Calculated properties

Formula, Symmetry, Case, Method, Remark, Result, experimental value
orthorhombic CdZr3, Fmmm, -, r²SCAN, -, density of electronic states g(E) within roughly 0.4 eV on either side of the Fermi level 0.923 states/eV per atom; isotropic shear modulus μ (Hill approximation) 45.10 GPa; modulus of elasticity (Hill average) 117.0 GPa; Hill-averaged Poisson ratio 0.296; polycrystalline longitudinal elastic wave velocity v_l 4.640 km/s; transverse elastic wave velocity in the polycrystal 2.496 km/s, -
Ni4AgAl5, P4/mmm, "neutral Ag vacancy, 40-atom cell, from the pure elements", SevenNet-l3i5 (machine-learned potential), -, energy of formation 0.4 eV, -
trigonal Ru11Rh3, P3m1, "Au replacing Ru (AuRu) (site 5 of 11), 9.09% Au", HSE03, -, density of electronic states g(E) within roughly 0.4 eV on either side of the Fermi level 0.776 states/eV per atom, -
orthorhombic Ag3PSe4, Pmn2_1, "Pt replacing Ag (PtAg) (site 2 of 2), 1 in 12", HSE, -, calculated largest eigenvalue gap in the neighborhood of the Fermi level 0.630 eV; calculated energy separation between the highest filled and lowest empty states 0.000 eV, -
tetragonal TiCoNi2Al4, P4/mmm, "Hf replacing Ti (HfTi), 1 in 4", GGA-PBEsol, -, energy of substitution 0.4 eV, -
Rb4AuI2Cl, P2/m, "F substituting for Cl, 1 in 4", r2SCAN+D3(BJ)-ATM, -, energy of substitution -0.7 eV, -
orthorhombic GeSiO4(0 1 0) surface, Cmmm, 15.3 Å film, HSE, -, ionization potential (IP) 8.9 eV, -
tetragonal RuRh6Pd, P4/mmm, -, HSE, -, density of electronic states g(E) within roughly 0.4 eV on either side of the Fermi level 0.885 states/eV per atom, -
monoclinic Mo5S6Se4, Cm, -, GFN1-xTB (tight binding), doubtful: it relaxed to a cell whose proportions differ from the given one's by over 8%, calculated largest eigenvalue gap in the neighborhood of the Fermi level 1.045 eV; calculated energy separation between the highest filled and lowest empty states 1.045 eV, -
monoclinic Cd2HgSeTe2, Cm, -, DFT-LDA, doubtful: it includes the strain energy of another functional's geometry, E_f -0.3 eV/atom, -
monoclinic Ga2SeS, P2/m, -, HISS, doubtful, effective mass of electrons 0.24 mₑ, -
tetragonal Ta5Mo4Ni, P4/mmm, -, SevenNet-0 (machine-learned potential), -, c44 31.26 GPa; Hill-averaged Poisson ratio 0.427; polycrystalline longitudinal elastic wave velocity v_l 4.498 km/s; transverse elastic wave velocity in the polycrystal 1.608 km/s; elastic-constant Debye temperature T_D 213.6 K, -
orthorhombic AuCu5(1 0 0) surface, Cmmm, 7.3 Å film, r²SCAN, -, surface energy γ 1.6 J/m^2, -
monoclinic CuAsO2, C2, -, GGA-PBEsol, -, "average electronic part of the relative permittivity 5.437; n_avg (long-wavelength limit, mean over directions) 2.332", -
YRuRhSn, F-43m, "(110) surface, 6.9 Å film", DFT-LDA, -, E_vac − E_F 3.7 eV, -
IrIn6Se2S, P1, "Br substituting for Se (5-fold site), 1 in 6", MACE-MPA-0 (machine-learned potential), -, energy of substitution -0.4 eV, -
trigonal Hf3CrAl2C2, P3m1, "neutral Al vacancy (VAl) (12-fold site), 32-atom cell", r2SCAN+rVV10, -, density of electronic states g(E) within roughly 0.4 eV on either side of the Fermi level 0.389 states/eV per atom; spin polarization near the Fermi level -3.67 %; net spin magnetization integrated over the cell 6.559 μ_B; max. atomic spin moment m_s 2.115 μ_B, -
hexagonal CoNiAs, P-62m, -, HISS, -, density of electronic states g(E) within roughly 0.4 eV on either side of the Fermi level 0.387 states/eV per atom, -
tetragonal WPd2, I4/mmm, "Mo replacing W (MoW), 20% Mo", mBEEF, -, density of electronic states g(E) within roughly 0.4 eV on either side of the Fermi level 0.696 states/eV per atom, -
Cs2PdTe2, Immm, -, r2SCAN+rVV10, -, cell volume per atom 38 A^3/atom, -
SiC, P3m1, -, HSE, -, calculated largest eigenvalue gap in the neighborhood of the Fermi level 2.669 eV; calculated energy separation between the highest filled and lowest empty states 2.669 eV, "SiC (phase not stated): band gap 2.3 eV (298 K, one of two polymorphs)"
HfZrIr2W2, Imm2, -, GGA-PBEsol, doubtful: the cell and its end members may not have kept one structure, mixing energy relative to HfZrW4 and HfZrIr4 in the F-43m structure -63.91 meV per atom, -
rhombohedral VSn2Se6, R-3, "two-dimensional crystal, 1 layer", r2SCAN+D3(BJ), -, E_f -0.4 eV/atom, -
monoclinic ZrTi3Ni4In2Sb2, C2, -, HSEsol, doubtful, effective mass of electrons 0.46 mₑ, -